Simulation summary

At the PET-MAD-S 1.6 (machine-learned potential) level, the (110) surface of chalcopyrite AgGaSe2 in I-42d (8.4 Å film) shows a surface energy of 0.4 J/m².
According to rSCAN, sulvanite-type Cu3TaSe4 in P-43m (remark: doubtful: it includes the strain energy of another functional's geometry) has a formation energy of -0.6 eV per atom.